Calculated properties

| formula | space group | system | theory | result |
|---|---|---|---|---|
| hexagonal CoGeMn | P63/mmc, #194 | +3% uniaxial strain along [11-20] | HSE03 | theoretical electronic band gap 0.0 eV |
| AlW2 | I4/mcm, #140 | - | MS-PBEl | density of states within about 0.4 eV of the Fermi energy 0.669 states/eV per atom |
| Cu2HgSe4Si | I-42m, #121 | -3% biaxial strain in the (001) plane | HSE06 | theoretical minimum direct energy gap 1.208 eV; strain energy per atom 10.27 meV/atom; mean in-plane stress σ_∥ (positive = tensile) -2.466 GPa |
| NbTa6 | R-3, #148 | - | MACE-MPA-0 (machine-learned potential) | minimum optical phonon frequency ω_min at the Γ point (imaginary modes negative) 73.78 1/cm |